{"compound": "HgZnSn2O6", "space_group": "R3", "method": "SevenNet-0 (machine-learned potential)", "stiffness matrix element C44 [GPa]": 5.79, "Poisson's ratio from the Hill-averaged bulk and shear moduli": 0.430}